Calculated properties

Q: What does optPBE-vdW give for a neutral strontium vacancy (V_Sr) (site 1 of 2) in tetragonal ordered Ba0.25Sr0.75S (P4/mmm) (32-atom host supercell) (remark: doubtful: the moment doesn't fit the electron count, so bands are partly filled on this k-mesh)?
A: The total magnetic moment per cell is 1.58 Bohr magnetons and the largest local magnetic moment (spin contribution) is 0.141 Bohr magnetons.

Task: estimate the DFT-PBEsol result for InGa5AlSb7 (Cm).
Answer: computed E_LUMO − E_HOMO 0.038 eV

Task: estimate the optPBE-vdW result for tetragonal Fe1 In1 Pd6 (P4/mmm).
Answer: density of states within about 0.4 eV of the Fermi energy 0.839 states/eV per atom, spin polarisation near the Fermi level -20.46 % and largest local magnetic moment (spin contribution) 3.208 Bohr magnetons

Task: estimate the DFT-r2SCAN result for orthorhombic Mo1 Ti3 V2 (Cmmm) (remark: not the ground state; doubtful).
Answer: cell volume per atom 15.4 A^3/atom